DFT results

[r²SCAN+D3(BJ)] Se [C2/m] (remark: doubtful: it includes the strain energy of another functional's geometry): E − E(P3221) = 173.1 meV/atom
[optB88-vdW] titanium arsenide [Fm3̄m]: cell volume per atom = 17.7 Å^3/atom
[PET-OMAD-S (machine-learned potential)] willemite-II silicon nitride, +2% uniaxial deformation along [111], cell otherwise fixed: energy relative to the unstrained structure = 6.111 meV/atom, longitudinal stress in uniaxial tension (+) or compression (−) = 10.09 GPa
[DFT (PBEsol)] Pd5InAs [P4/mmm], +3% biaxial strain in the (001) plane: cell volume per atom = 16.3 Å^3/atom
[PBE+D3(BJ)] AlB₃As₄ [Imm2]: theoretical density = 3.921 g cm⁻³, mean distance to the closest neighbouring atom = 2.011 Å, a-axis lattice constant = 3.516 Å, unit-cell edge length b = 13.81 Å, c-axis lattice parameter = 6.262 Å, avg. 1NN shell distance (As site) = 2.013 Å
[DFT (PBEsol)] ordered ThPSe₀.₅S₀.₅ [P2₁/m], at p = 4 GPa: mean density of states in a window of roughly ±0.4 eV centred on EF = 0.300 states/eV per atom
[DFT (PBE)] IrPtAu₂ [P6̄m2]: formation energy from the elements = 0.25 eV/atom
[MACE-MPA-0+D3(BJ) (machine-learned potential)] ordered InSb₀.₇₅P₀.₂₅ [P4̄3m]: formation energy from the elements = -0.06 eV/atom